Within hybrid DFT (HSE06), ordered Al₁.₅Ga₀.₅Se₃ (Cm) is found to have a V/N of 28 Å^3/atom.